Calculated properties

Sc3Ir2Sn3 intermetallic [P-62m] by GAM -> density of states within about 0.2 eV of the Fermi energy 0.361 states/eV per atom
Al2In2PAs3 [P-4m2] by DFT-PBEsol -> theoretical E_gap 0.84 eV
LaCuO2 [Pmma] by DFT-r2SCAN -> theoretical minimum direct band gap 0.862 eV
scandium indium nitride Sc4In3N7 [R3m] by DFT-r2SCAN -> electron effective mass m* 0.57 m_0
lanthanum aluminum sulfide LaAlS2 [Pmn21] by PET-OMat-S (machine-learned potential) -> G_Hill 36.29 GPa, VRH-averaged elastic modulus E 87.35 GPa, highest Gamma-point phonon wavenumber of the calculated cell 384.5 1/cm, ν_H 0.203, longitudinal sound speed in the polycrystalline material 4.723 km/s, speed of sound (shear waves, polycrystal) 2.881 km/s
AlCdSbSe [R3m], (0001) biaxial strain, ε = -2% by CAM-B3LYP -> lowest optical phonon frequency at Γ (imaginary shown as negative) 51.25 1/cm
magnesium lithium phosphide MgLi4P2 [P42/mnm] by DFT-PBEsol -> directional harmonic mean hole mass ⟨1/m_h*⟩⁻¹ 0.417 m_0
In2GaAlN4 [R3m] by PET-OMAD-S+D3(BJ) (machine-learned potential) -> volume per atom 12.9 A^3/atom